## pristine (110) facet of Cu, ordered monolayer of the thiol C6H6S (R-SH → RS* + ½ H2, R = phenyl), coverage 3.72 molecules nm⁻², 1 per surface cell
rev-vdW-DF2 results
remark: without the metal adatoms that real thiolates bind
average number of bonds anchoring the adsorbate to the surface: 2 per molecule
mean bond length between adsorbate S and surface Cu: 2.26 angstrom

## pristine (0001) facet of Co, ordered monolayer of the carboxylic acid C7HF5O2 (R-COOH → RCOO* + ½ H2, R = pentafluorophenyl), coverage 3.81 molecules nm⁻², 2 per surface cell
rev-vdW-DF2 results
average number of bonds anchoring the adsorbate to the surface: 2 per molecule
mean bond length between adsorbate O and surface Co: 1.96 angstrom

## pristine (111) facet of Ag, ordered monolayer of the phosphonic acid C12H11O3P (R-PO(OH)2 → RPO3H* + ½ H2, R = biphenyl-4-yl), coverage 3.47 molecules nm⁻², 1 per surface cell
rev-vdW-DF2 results
average number of bonds anchoring the adsorbate to the surface: 3 per molecule
mean bond length between adsorbate O and surface Ag: 2.38 angstrom

## pristine (111) facet of Rh, ordered monolayer of the phosphonic acid C12H11O3P (R-PO(OH)2 → RPO3H* + ½ H2, R = biphenyl-4-yl), coverage 3.22 molecules nm⁻², 1 per surface cell
rev-vdW-DF2 results
average number of bonds anchoring the adsorbate to the surface: 2 per molecule
mean bond length between adsorbate O and surface Rh: 2.12 angstrom

## OH-saturated 4H-SiC(0001), each outermost Si carrying one OH, ordered monolayer of the silanetriol C6H8O3Si (O-H* + R-Si(OH)3 → O-Si(OH)2R* + H2O, R = phenyl), coverage 3.49 molecules nm⁻², 2 per surface cell
rev-vdW-DF2 results
remark: on the hexagonally stacked one of this polytype's two terraces; the silanes aren't cross-linked
average number of bonds anchoring the adsorbate to the surface: 1 per molecule
mean bond length between adsorbate Si and surface O: 1.65 angstrom